binary-encounter-Bethe (BEB) theory on G0W0 levels//ωB97X-D3(BJ) predicts that gaseous WHF (name: fluorohydridotungsten) (remark: not checked against measurements) has a 10 eV total electron ionisation (EI) cross-section of 0.341 Å², a 12 eV total electron ionisation (EI) cross-section of 0.983 Å², a 15 eV total electron ionisation (EI) cross-section of 2.10 Å², a 20 eV total electron ionisation (EI) cross-section of 3.88 Å², a 30 eV total electron ionisation (EI) cross-section of 5.98 Å² and a 50 eV total electron ionisation (EI) cross-section of 7.44 Å².

HSE06 on r²SCAN geometries gives an In atom (bonded to 6 O at 2.06 to 2.40 Å) in indium gallium oxide (amorphous, 1 In per 1 Ga) (pristine, quenched model 8) (remark: such values missed their lab check, which had only other elements; a learned potential made the glass) a quadrupole coupling constant C_Q of ¹¹⁵In of -231 MHz.